Simulation summary

We ran HSEsol on Mg6SeSTe4 (Cm, no. 8) (remark: doubtful: it includes the strain energy of another functional's geometry) and found that its mixing energy relative to Mg3SeTe2 and Mg3STe2 in the C2/m structure is 0.845 meV per atom.